DFT results

When the (100) surface of YPt5Al2 in I4/mmm (8.1 Å film) is calculated with r2SCAN, the WF is 4.44 eV.

When a neutral La vacancy in Sr3La3ScSe8 in R-3m (30-atom cell) is calculated with r²SCAN+D3(BJ)-ATM, the density of states within about 0.4 eV of the Fermi energy is 0.198 states/eV per atom.

When Cd substituting for Li in RbLiMoO4 in Cc (1 in 4) is calculated with WC, the total spin moment ms of the cell is 1 μB and the maximum spin magnetic moment on a single atom is 0.422 μB.

When the (11-20) surface plane of BaZrPd2Sb2 in P-3m1, no. 164 (film thickness 9.1 Å) is calculated with r²SCAN+SOC, the EA is 3.50 eV.

We ran PBEsol on Mg4Au3As in R-3m, no. 166 and found that its calculated energy gap is 0.00 eV.

When a neutral Mo-on-Nb antisite (Mo_Nb) (next to 7 Mo, 6 Nb and 1 Pt) in Nb6Mo5Pt in C2/m, no. 12 (cell size N_atoms = 24) is calculated with r2SCAN, the average displacement of first-nearest-neighbor atoms away from the defect site is -0.015 Å and the maximum change in position of a host atom is 0.025 Å.

When the (100) surface of Nb3V5 in Cmmm (7.8 Å film) is calculated with r2SCAN, the average distance from each atom to its closest neighbor is 2.469 Å, the separation of the film's two opposite outermost atomic planes is 6.254 Å and the minimum atomic pair distance r_min is 2.262 Å.

We ran PET-MAD-S 1.6 (machine-learned potential) on Br on the Po site (Br_Po) in Ra2CuPoO6 in Fm-3m, no. 225 (on 1 of 4 sublattice sites) and found that its ΔE_sub is 3.97 eV.

We ran HSE06 on Ni on the Ta site (Ni_Ta) in ferroelectric lithium metatantalate (on 1 of 8 sublattice sites) (remark: doubtful) and found that its calculated largest spacing between adjacent energy levels near the Fermi level is 1.308 eV. In the lab, undoped LiTaO3 (R3c) shows a band gap of 4.7 eV.

When Pb on the Ga site (Pb_Ga) in TiNbMoGa in P4mm, no. 99 (on 1 of 8 sublattice sites) is calculated with HSE06, the density of states within about 0.4 eV of the Fermi energy is 0.322 states/eV per atom.

We ran PBEsol on a neutral Mo-on-Ta antisite in Ta2Mo3 in I4/mmm (25-atom cell, Mo-rich) and found that its ΔEf is -0.13 eV.

We ran HSE06 on the (10-10) surface plane of La6ZnBi2 in P-62m, no. 189 (film thickness 7.5 Å) and found that its density of states within about 0.2 eV of the Fermi energy is 1.359 states/eV per atom.

We ran HSE12 on the neutral O vacancy (V_O) (site 1 of 2) in LuSi2NbO8 in I-4, no. 82 (cell size N_atoms = 60) and found that its calculated largest spacing between adjacent energy levels near the Fermi level is 2.340 eV and its calculated E_LUMO − E_HOMO is 2.311 eV.

We ran rev-vdW-DF2 on As substituting for Ge (next to 5 Ge, 2 Mo and 3 W) in WMo4Ge10 in Fmmm (1 in 30) and found that its density of states within about 0.4 eV of the Fermi energy is 0.263 states/eV per atom.

We ran HSE06 on F on the C site (F_C) (site 3 of 5) in HfZr3MoC5 in R3m, no. 160 (on 1 of 15 sublattice sites) and found that its density of states within about 0.4 eV of the Fermi energy is 0.201 states/eV per atom.

When a (001)-oriented film of Fe2Co (t_film ≈ 12 Å, surface ∥ parent {110}_cubic, outermost Fe → Mn) is calculated with vdW-DF-C09, the WF is 4.78 eV.

We ran r2SCAN on the (10-10) surface plane of SrPt3Si2 in P6_3/mmc, no. 194 (film thickness 10.9 Å) and found that its average distance from each atom to its closest neighbor is 2.507 Å, its separation of the film's two opposite outermost atomic planes is 9.513 Å and its minimum atomic pair distance r_min is 2.240 Å.

We ran B3PW91 on the neutral Se vacancy (V_Se) (site 3 of 4) in HgZnSe2 in P1, no. 1 (cell size N_atoms = 32) and found that its calculated largest spacing between adjacent energy levels near the Fermi level is 1.925 eV and its calculated E_LUMO − E_HOMO is 1.925 eV.

When Ni2ZnAl2 in P-3m1 is calculated with AM05, the density of states within about 0.4 eV of the Fermi energy is 0.430 states/eV per atom.

When a neutral C-on-Ge antisite (C_Ge) (site 2 of 3) in Ge3Si6C in Imm2, no. 44 (50 atoms per supercell, pure elements as reference) is calculated with PET-OMat-S (machine-learned potential), the ΔEf is 0.63 eV.

We ran r2SCAN on L12 NbRu3 and found that its unit-cell parameter a is 3.871 Å.

We ran PBEsol on Ga on the Ge site (Ga_Ge) (site 1 of 3) in Pt2Ni12Ge7 in P-6, no. 174 (on 1 of 14 sublattice sites) and found that its ΔE_sub is 0.12 eV.

When a (11-20)-oriented film of dititanium trioxide (thickness of about 8 Å, with substitution of the outermost O by Se) is calculated with PBEsol, the average distance from each atom to its closest neighbor is 2.058 Å, the distance between the outermost atomic planes is 8.411 Å and the distance from a substituted site to the nearest host atom in the film is 2.490 Å.

When the (110) surface plane of BaSrPdAg in F-43m, no. 216 (film thickness 10.8 Å) is calculated with MS1 (remark: doubtful: it includes the strain energy of another functional's geometry), the E_surf is 0.41 J/m2.